Si diffusion hop via the Si³⁺-O-Si⁴⁺ bridge in Si(110)/SiO₂ interface model A (across 1, ∠Si-O-Si = 125°) at a strain of -0.1%
functional: hybrid DFT (HSE06)
formation energy referenced to the atom in crystalline Si: 3.39 eV
energy change ΔE of the diffusion jump: 0.08 eV
migration barrier: 0.11 eV

germanium diffusion via O–Si⁴⁺–O around site 8 in SiO₂/Si(110) interface model D (∠Si–O–Si = 127° and 136°)
functional: r2SCAN (CP2K, relaxed, cutoff ry: 1400, force limit: 0.02, spin orbit: False)
formation energy referenced to the atom in crystalline Si: 2.88 eV